DFT results

Q: What does r²SCAN give for NaAu2AlF6 in R-3?
A: The conduction-band effective mass is 0.54 m0.

Task: estimate the MS0 result for AlBr3Cs2F3Na in Fmm2, No. 42.
Answer: conduction-band effective mass 0.49 m0

Q: What does r2SCAN+D3(BJ) give for Sr2PdPtO6 in P312 (remark: doubtful)?
A: The conduction-band effective mass is 1.68 m0.

Q: What does BEEF-vdW give for AuLiMoO4 in I-4, No. 82?
A: The conduction-band effective mass is 0.95 m0.